Computed values

Formula & Symmetry & System & Method & Result & experiment \\
\hline
BiPbO2I & C2/m & - & r²SCAN & volume 22.9 Å³ per atom & - \\
Cs4K2(O2)3 & Immm & - & HSE & calculated least direct gap 3.50 eV & - \\
Zn2SrSb2 & P-3m1 & - & r2SCAN+rVV10 & shear modulus 17 GPa; Young's modulus 47 GPa & - \\
CsAcCdTe3 & Cmcm & - & r²SCAN & calculated band gap 2.11 eV & - \\
Zn3Na2K2F10 & I4/mmm & - & HSE & calculated least direct gap 7.35 eV & - \\
USi & Imma & no spin & r²SCAN & formation energy -0.37 eV per atom & USi (phase not stated): formation enthalpy -20.2 kcal/mol (298 K) \\
ScNp2O6 & Immm & - & HSE & calculated band gap 1.67 eV & - \\
VFePb2O6 & Amm2 & - & r2SCAN+U & formation energy -1.79 eV per atom & - \\